First-principles data

AgMgCrF6 [P-31c] by hybrid DFT (HSE06) => theoretical direct gap E_g^dir 5.03 eV
C12H18ClNO2 [P21] by r2SCAN+rVV10 => theoretical direct gap E_g^dir 4.55 eV
Rb3BS3 [P21/c] by hybrid DFT (HSE06) => theoretical direct gap E_g^dir 3.73 eV, bandgap calculated with spin–orbit coupling (SOC) 3.70 eV
Cs2ZrAs2 [Ibam] by hybrid DFT (HSE06) => theoretical direct gap E_g^dir 1.16 eV, bandgap calculated with spin–orbit coupling (SOC) 1.16 eV
NaOsH2Br8 [C2/m] by r2SCAN+rVV10 => theoretical direct gap E_g^dir 0.75 eV, bandgap calculated with spin–orbit coupling (SOC) 0.58 eV
C18H11ClN2S [P-1] by hybrid DFT (HSE06) => theoretical direct gap E_g^dir 3.63 eV, bandgap calculated with spin–orbit coupling (SOC) 3.57 eV
hollandite titanium(IV) oxide by hybrid DFT (HSE06) => theoretical direct gap E_g^dir 4.25 eV, bandgap calculated with spin–orbit coupling (SOC) 4.21 eV; vs measured: TiO2 (anatase, I41/amd): smallest direct gap 3.5 eV; TiO2 (phase not stated): band gap 3.2 eV (bulk)
LiBi(BO3)2 [R-3] by hybrid DFT (HSE06) => theoretical direct gap E_g^dir 3.52 eV, bandgap calculated with spin–orbit coupling (SOC) 3.22 eV, theoretical smallest same-k valence-to-conduction gap with SOC 3.55 eV
AgMg5O6 [C2/m] by hybrid DFT (HSE06) => theoretical direct gap E_g^dir 2.17 eV
CeY2PuO8 [Pmmm] by r2SCAN+U => theoretical direct gap E_g^dir 0.56 eV, bandgap calculated with spin–orbit coupling (SOC) 0.51 eV
Na2U2SnSe6 [C2/m] by hybrid DFT (HSE06) => theoretical direct gap E_g^dir 1.81 eV
rutile MgF2 [P42/mnm] by hybrid DFT (HSE06) => theoretical direct gap E_g^dir 9.47 eV, bandgap calculated with spin–orbit coupling (SOC) 9.47 eV; vs measured: band gap 12.2 eV, optical gap 11.8 eV (single crystal, approximate one-photon absorption edge)
C14H12CdO7 [Ima2] by hybrid DFT (HSE06) => theoretical direct gap E_g^dir 4.30 eV, bandgap calculated with spin–orbit coupling (SOC) 4.28 eV
EuGeN2 [I-42d] by hybrid DFT (HSE06) => theoretical direct gap E_g^dir 2.41 eV
KAgPtF6 [P-31c] by hybrid DFT (HSE06) => theoretical direct gap E_g^dir 4.00 eV, bandgap calculated with spin–orbit coupling (SOC) 3.89 eV, theoretical smallest same-k valence-to-conduction gap with SOC 3.99 eV
CaHfIrO6 [P-31c] by hybrid DFT (HSE06) => theoretical direct gap E_g^dir 2.06 eV
Nd3MoO7 [P212121] by hybrid DFT (HSE06) (remark: 4f levels left out) => theoretical direct gap E_g^dir 2.15 eV
orthorhombic lanthanum iron oxide [Pnma] by hybrid DFT (HSE06) => theoretical direct gap E_g^dir 3.65 eV
EuBi2S4 [Pnma] by hybrid DFT (HSE06) => theoretical direct gap E_g^dir 1.26 eV
Na2MnFeO4 [P2/m] by hybrid DFT (HSE06) => theoretical direct gap E_g^dir 1.81 eV
C12H21ClN2O [P-1] by hybrid DFT (HSE06) => theoretical direct gap E_g^dir 5.08 eV, bandgap calculated with spin–orbit coupling (SOC) 5.06 eV
Ca2AlWO6 [P21/c] by hybrid DFT (HSE06) => theoretical direct gap E_g^dir 1.48 eV
Re3S4Br [P21/c] by hybrid DFT (HSE06) => theoretical direct gap E_g^dir 2.50 eV, bandgap calculated with spin–orbit coupling (SOC) 2.40 eV, theoretical smallest same-k valence-to-conduction gap with SOC 2.42 eV; vs measured: Re3S4Br (phase not stated): optical gap 1.7 eV (single crystal, probably indirect transition, p-type, in 0.5 M H2SO4, photocurrent action spectrum)
C8H5MnO3 [P21/c] by hybrid DFT (HSE06) => theoretical direct gap E_g^dir 5.20 eV, bandgap calculated with spin–orbit coupling (SOC) 5.20 eV
Cs2Ca2InCl7 [I4/mmm] by hybrid DFT (HSE06) => theoretical direct gap E_g^dir 5.37 eV, bandgap calculated with spin–orbit coupling (SOC) 5.25 eV
RbKH2Br4 [I422] by r2SCAN+rVV10 => theoretical direct gap E_g^dir 5.19 eV
Cs3Sr2UTe6 [C2/m] by hybrid DFT (HSE06) => theoretical direct gap E_g^dir 1.56 eV
ferberite (FeWO4) [P2/c] by hybrid DFT (HSE06) => theoretical direct gap E_g^dir 2.24 eV, bandgap calculated with spin–orbit coupling (SOC) 2.18 eV
Sr2BiRhO6 [C2/m] by hybrid DFT (HSE06) => theoretical direct gap E_g^dir 1.17 eV, bandgap calculated with spin–orbit coupling (SOC) 1.02 eV, theoretical smallest same-k valence-to-conduction gap with SOC 1.20 eV
trifluoroarsine [Pna21] by r2SCAN+rVV10 => theoretical direct gap E_g^dir 5.82 eV
Rb3Cu2HgCl9 [P-3m1] by hybrid DFT (HSE06) => theoretical direct gap E_g^dir 0.38 eV
In2Se3 [I41md] by hybrid DFT (HSE06) => theoretical direct gap E_g^dir 2.27 eV, bandgap calculated with spin–orbit coupling (SOC) 2.18 eV; vs measured: In2Se3 (phase not stated): smallest direct gap 1.42 eV (direct), band gap 1.3 eV (indirect, bulk)